Computed values

| formula | space group | case | method | remark | result |
|---|---|---|---|---|---|
| Ca2MgRh3 | P63/mmc, No. 194 | - | vdW-DF3-opt1 | - | density of states within about 0.4 eV of the Fermi level 0.877 states/eV per atom |
| CuIn2Sb2(001) slab | P21/c, No. 14 | d_slab = 8.4 Å | rev-vdW-DF2 | doubtful | density of states within about 0.2 eV of the Fermi level 0.247 states/eV per atom |
| InAlS2(100) slab | C2, No. 5 | d_slab = 15.0 Å | PBEsol | - | surface energy 0.12 J/m² |
| TiAl5(010) slab | C2/m, No. 12 | d_slab = 4.3 Å | HSE06 | doubtful: it includes the strain energy of another functional's geometry | surface energy 0.93 J/m² |
| Fe2Zr3Si4 | - | slab model of the (010) surface, thickness: approx. 8 Å, indexing: ordered cell, substitution: Mn for outermost Fe | HISS | doubtful | work function 4.24 eV |
| Cd3Zn2SeTe4(11-20) slab | R3m, No. 160 | d_slab = 4.4 Å | r2SCAN | - | calculated smallest direct gap 2.458 eV |
| cubic perovskite barium stannate | - | substitutional Fe impurity at the Sn site, sublattice concentration 1/8 | optPBE-vdW | - | net spin moment of the cell 1.999 μB; largest spin moment on one atom 1.717 μB |
| AuCu2Zn | Pmm2, No. 25 | - | r2SCAN | - | lattice constant a 2.784 Å; lattice constant b 3.473 Å; lattice constant c 5.604 Å; density 11.93 g/cm³; mean distance to the nearest neighbour 2.568 Å; shortest distance between two atoms 2.517 Å |
| TiMoAlC | P63mc, No. 186 | - | LAK | - | density of states within about 0.4 eV of the Fermi level 0.406 states/eV per atom |
| LaYSn2Sb2O12 | P31m, No. 157 | - | WC | doubtful: it includes the strain energy of another functional's geometry | formation energy -2.08 eV per atom |
| La2CoGe2 | C2/m | neutral La vacancy (11-fold site), 30-atom cell, from the pure elements | HSE06 | doubtful: it includes the strain energy of another functional's geometry | formation energy 4.76 eV |
| Hf3MnN | Cmcm | neutral N vacancy, 30-atom cell, from the pure elements | optPBE-vdW | doubtful: it includes the strain energy of another functional's geometry | formation energy 3.83 eV |